| formula | symmetry | system | method | remark | result |
|---|---|---|---|---|---|
| Wulff shape of monoclinic (P21/c) Hf0.5Zr0.5O2 | - | with water at a chemical potential of -1.0 eV from a free molecule's energy at 0 K, built from the faces (-101), (-111), (001), (010), (011), (100), (101), (110), (111) | r2SCAN+rVV10 | not checked against measurements | area share of the (101) faces 1 % |
| formation of CH$_{3}$CHOH* and H* from CH$_{3}$CH$_{2}$OH* on the Rh(111) slab with Cp preadsorbed at a surface density of 1.9 nm⁻² | - | 1.57 nm² cell | r2SCAN+rVV10//rev-vdW-DF2 | the same calculation in rev-vdW-DF2 missed its lab check on clean surfaces' barriers; the slab's lower magnetic state isn't used | activation barrier from the adsorbed reactant 0.65 eV; reverse activation barrier from the separately adsorbed products 0.85 eV |
| bare Mo(110) | - | band of the skeletal bend at N bonded to two C and two Mo (mixed with the skeletal bend at Mo bonded to 10 Mo and N; one mode per cell) at the reacting site after the step SiH3(NiPr2) → SiH3* + NiPr2*, 1.1 nm² cell | r2SCAN+rVV10 | not checked against measurements; the product may have lower forms | infrared intensity (per cell, field normal to the surface) 0.0 km/mol |
| GaSb (gallium(III) antimonide) | No. 216 | interstitial Be at the core of the 90° Shockley partial dislocation with Sb core atoms, Burgers vector 1/6⟨112⟩, line along ⟨110⟩, glide plane (111), core structure: glide set, with the double-period reconstruction, one defect per 17.3 Å of line | DFT (r2SCAN) | - | distance from Be to its nearest atom (at the core, charge -2) 2.17 Å; Löwdin charge of Be (at the core, charge -2) 1.30 e; distance of its best site from the core's centre (charge -2) 0.9 Å; excess Voronoi volume of its best site in the clean core (charge -2) 2.7 % |
| the reaction H2* + Cl* → HCl* + H* on Ni/Si-terminated NiSi(010) (axes b < a < c) | - | - | harmonic transition-state theory on r2SCAN+rVV10//rev-vdW-DF2 | the same calculation in rev-vdW-DF2 missed its lab check on barriers | log10 of the forward rate constant in s⁻¹ (200 °C, per site at unit coverages) 3.3; log10 of the forward rate constant in s⁻¹ (300 °C, per site at unit coverages) 4.8; log10 of the forward rate constant in s⁻¹ (400 °C, per site at unit coverages) 5.9; log10 of the backward rate constant in s⁻¹ (300 °C, per site at unit coverages) 10.8 |
| a 3-atom Ru cluster on Si(100)-(2×1), with one OH and one H on each dimer, and every OH on the same side of the row | - | lowest form found, including any reaction with the surface | r2SCAN+rVV10 | may include a change of the surface itself; an atom lies within the surface; the lowest form lies wholly beneath the top layer; it reacts with the surface, and a lower structure may well be missing | adhesion energy against the free cluster frozen in this shape (positive if bound) 15.47 eV |
| 2H-molybdenum(IV) selenide | No. 194 | Fe$_\text{i}$ center | r2SCAN+rVV10 with HSE06 band edges | a lower state may be missing; less sure for a partly filled d or f shell | transition level above valence band (+1/0) 0.94 eV; transition level below conduction band (+1/0) 0.46 eV; transition level above valence band (0/-1) 1.21 eV; transition level below conduction band (0/-1) 0.19 eV |
| reaction Cu(hfac)(cod)* → Cu(cyclo[CCH2CH2CHCHCH2CH2CH])(hfac)* + H* on Al-terminated θ-CuAl2(001) precovered with 1.6 hfac per nm² | - | 1.83 nm² cell, cod: 1,5-cyclooctadiene, hfac: hexafluoroacetylacetonate | harmonic transition-state theory on optB88-vdW//rev-vdW-DF2 | the same calculation in rev-vdW-DF2 missed its lab check on clean surfaces' barriers; the barrier may be far too high, as the path may not begin at the reactant's lowest pose; the surface itself rearranges; the layer rearranges into a higher form than its reference, and a lower one may exist; may be too fast, as any rise to the separated fragments isn't counted | log10 of the reaction probability per collision from the gas (300 °C, if the layer doesn't block it) 0.0 |
| one Hf atom on suspended single-layer 1T-HfS$_{2}$ with a closest-spaced pair of V_S, one per face | - | - | r2SCAN+rVV10 | this method missed its lab check | energy relative to the free atom (at the transition state for passing through) -3.64 eV; energy relative to bulk Hf (at the transition state for passing through) 3.05 eV; energy relative to an adatom on the pristine sheet (at the transition state for passing through) 1.13 eV |
| rhombohedral Bi2Te3 | R-3m | interstitial N | hybrid DFT (HSE06) | a lower state may be missing; a charge may not be stable; a further charge may be stable; this method missed its lab check | highest stable charge 0.00 e |
| In$_{2}$S$_{3}$ bilayer of the α-In$_{2}$Se$_{3}$ type, fourfold side down over fourfold side up, going from AcBbA BcCaB to AcBbA CaAbC stacking by sliding | - | at +2% biaxial strain, sites lettered from the bottom, anions in capitals | optB86b-vdW | not checked against measurements; a layer's own planes slip at some shifts, so it may keep its form only by symmetry; this method probably binds layers somewhat too strongly | interlayer binding energy 19.03 meV/Å² |
| amorphous multicomponent oxide with In, Ga and Zn cations in a mole ratio of 2:3:1 | - | O atom (neighbours Ga at 1.82 Å (which has 4 O), Ga at 1.88 Å (3 O), Ga at 1.90 Å (5 O); 2.89 Å from the defect) at an O vacancy with one H 2.3 Å away (charge 0; as H on metal; the missing O was bonded to 2 Ga and 1 Zn; the metals nearest to the vacant site are Ga at 1.6 Å, Zn at 2.6 Å, Ga at 2.9 Å, Zn at 3.4 Å and Ga at 3.4 Å) | LAK on r2SCAN geometries | not checked against measurements; a learned potential made the glass; this form is never the stable one in HSE06 | isotropic ¹⁷O hyperfine coupling -68.5 MHz; principal ¹⁷O hyperfine value (smallest in size) -57.7 MHz; principal ¹⁷O hyperfine value (middle in size) -58.0 MHz; principal ¹⁷O hyperfine value (largest in size) -89.8 MHz |
| Ge–Ge bond-breaking reaction of NH$_{4}$⁺/HF$_{2}$⁻ with GeH(GeH$_{3}$)$_{2}$-GeH$_{3}$, a cluster model for germanium, in water | - | 3 further explicit waters, etchant at 1 mol/L, its parts already together, direct path with no adduct | LC-ωPBE-D3(BJ)/SMD//B3LYP-D4 | this method missed its lab check | Gibbs energy of the reactant complex relative to the separated reactants (25 °C) 18.5 kJ/mol; Gibbs energy of the intermediate relative to the separated reactants (with the bond broken and a new group on the center, 25 °C) 171.0 kJ/mol; Gibbs energy of the product complex relative to the separated reactants (25 °C) 47.8 kJ/mol |
| RhSi | Pnma | Ag migration by the interstitial mechanism, axes b < a < c | RPBE on r2SCAN geometries | not checked against measurements | migration barrier (along [010]) 0.90 eV; migration barrier (within the (100) plane) 1.44 eV; migration barrier (in all three dimensions) 1.55 eV; solution energy at the highest saddle (against bulk Ag) 4.70 eV; energy of the true interstitial above the lowest form, where it takes a host atom's site 0.90 eV; migration barrier as a true interstitial, never resting on a host atom's site 1.78 eV |
| the gas-phase protolysis SiH2I2 + CH3SH → SiHI2SCH3 + H2 | - | - | PW6B95-D3(BJ)//ωB97X-D3(BJ) | - | reaction enthalpy at 298 K -58.9 kJ/mol |
| amorphous multicomponent oxide with In, Ga and Zn cations in a mole ratio of 2:1:3 | - | 90 O atoms, defect-free, quenched sample 6 | DFT (r2SCAN) | not checked against measurements; a learned potential made the glass | mean initial-state O 1s binding-energy shift (of the 3 bonded to 1 In and 2 Ga, relative to the mean of all) 0.01 eV; mean initial-state O 1s binding-energy shift (of the 3 bonded to 1 In, 2 Ga and 1 Zn, relative to the mean of all) 0.69 eV; mean initial-state O 1s binding-energy shift (of the 4 bonded to 1 In, 1 Ga and 1 Zn, relative to the mean of all) 0.06 eV; mean initial-state O 1s binding-energy shift (of the 15 bonded to 1 In, 1 Ga and 2 Zn, relative to the mean of all) 0.14 eV; mean initial-state O 1s binding-energy shift (of the 4 bonded to 1 In and 2 Zn, relative to the mean of all) -0.36 eV; mean initial-state O 1s binding-energy shift (of the 12 bonded to 1 In and 3 Zn, relative to the mean of all) -0.21 eV |
| amorphous In-Ga-O with In:Ga = 1:5 | - | O atom (of a hydroxyl; neighbours Ga at 1.89 Å (which has 4 O), Ga at 2.03 Å (6 O); H at 0.974 Å; 0.97 Å from the defect) at interstitial H (charge +1; as a hydroxyl; nearest metals Ga at 2.3 Å, Ga at 2.5 Å, Ga at 2.5 Å, Ga at 2.7 Å and Ga at 3.2 Å) | DFT (r2SCAN) | such values missed their lab check; a learned potential made the glass; the sign means little, as η is near 1 | quadrupole coupling C_Q of ¹⁷O 6.96 MHz; field-gradient asymmetry η 0.81 |
| amorphous Al2O3 on β-Ga2O3(-201) | - | Ga atom (bonded to 4 O at 1.81 to 2.19 Å; 3.0 Å from the defect's centre; 4.3 Å into the β-Ga2O3 from the interface) at an O vacancy (charge +2; 3.1 Å into the β-Ga2O3 from the interface) in a stack | HSE06 ΔSCF | atoms' shifts narrowly missed their lab check; one small model of the interface; the glass has partly ordered | core-level Ga 2p binding-energy shift (relative to the same atom without the defect) 1.18 eV |
| the reaction H2O* → OH* + H* on Ru(0001) precovered with 2.9 PF3 per nm² | - | 1.02 nm² cell | RPBE//rev-vdW-DF2 | - | activation barrier from the adsorbed reactant 1.11 eV; reverse activation barrier from the separately adsorbed products 1.22 eV; energy of the transition state less that on the clean surface, both relative to the gas 0.11 eV |
| gas-phase reaction SiH$_{2}$Cl$_{2}$ + HBr → SiHBrCl$_{2}$ + H$_{2}$ | - | - | ωB97M-V//ωB97X-D3(BJ) | - | reaction enthalpy at 298 K -75.3 kJ/mol; Gibbs energy of reaction at 100 °C and 1 bar -67.8 kJ/mol; Gibbs energy of reaction at 200 °C and 1 bar -66.1 kJ/mol; Gibbs energy of reaction at 300 °C and 1 bar -64.7 kJ/mol; Gibbs energy of reaction at 400 °C and 1 bar -63.4 kJ/mol |
| initially clean InP(110) after adsorption of 1.4 N atoms per nm² | - | removal of one surface atom as In(g), 1.47 nm² cell | RPBE//r2SCAN+rVV10 | not checked against measurements; a rebuilt layer, which a real surface needn't reach; an upper bound; this coverage is unstable against its neighbours, or a lower structure was missed | removal energy (at the easiest site found, with any ligands taken from the surface) 2.12 eV |
| Al-substituting W at the [001] symmetric tilt Σ5 (210) grain boundary in CsCl-type RuAl | - | substituting for Al 2.1 Å from the boundary plane, one solute atom per 1.19 nm² | DFT (r2SCAN) | not checked against measurements | segregation energy from a substitutional site in bulk RuAl (negative if bound) 0.56 eV |
| amorphous Ga-Zn-O with Ga:Zn = 1:1 | - | O atom (bonded to 3 Ga; 3.37 Å from the defect) at an O vacancy (charge +2; the missing O was bonded to 2 Ga and 1 Zn; nearest metals Ga at 3.0 Å, Zn at 3.0 Å, Ga at 3.0 Å, Ga at 3.0 Å and Ga at 3.7 Å) | LAK on r2SCAN geometries | such values missed their lab check; a learned potential made the glass; includes a lasting rearrangement of the glass | quadrupole coupling C_Q of ¹⁷O 5.20 MHz |
| InGaZnO$_{4}$ in the amorphous state | - | O atom (bonded to 1 In, 1 Ga and 1 Zn; 3.10 Å from the defect) at an O vacancy holding one H (charge -1; as H on metal; the missing O was bonded to 2 In and 2 Zn; nearest metals Zn at 1.8 Å, Zn at 2.0 Å, In at 2.1 Å, In at 2.6 Å and Zn at 3.8 Å) | LAK on r2SCAN geometries | such values missed their lab check; a learned potential made the glass; it may ionize in a larger cell; metals trap two of the electrons, and in HSE06 such forms are almost never as stable as charge +1 | quadrupole coupling C_Q of ¹⁷O 5.58 MHz |